Calculated properties

Nb6WRh (I4/mmm), neutral Rh on the Nb site (8-fold site), 32-atom cell, chemical potentials of the pure elements by BEEF-vdW (remark: doubtful: it includes the strain energy of another functional's geometry) -> formation energy -0.59 eV